Calculated properties

formula & system & functional & remark & average back-bond ICOHP to Ge before surface modification (bonds that stay intact, surface Ge that receives 1 added F) [eV] & mean ICOHP of remaining germanium–germanium back bonds after the modification at surface Ge attached to 1 added F [eV] \\
\hline
Ge(111), H-capped at every top Ge atom, with F in place of 7.2 H per nm² & surface unit cell of 1.25 nm² & r2SCAN+rVV10 & from a provisional projection & -5.29 & -5.45 \\